Calculated properties

## cobalt Σ5(210) boundary with an interstitial nitrogen impurity at site #1
PET-OMATPES (a learned potential) results
segregation energy per defect: -0.557 eV
boundary energy: 0.85 J/m²
excess volume: 0.493 Å

## a Σ5(310) grain boundary in Mo with C in hole 1, in a 2-fold cell
DFT (r2SCAN) results
segregation energy per defect: -2.54 eV
boundary energy: 0.543 J/m²
excess volume: 0.351 Å
specific resistance: 1.007 fΩ m²